## SnGe2Si in I-42d
r2SCAN meta-GGA results
calculated smallest direct band-gap energy E_g,dir: 0.78 eV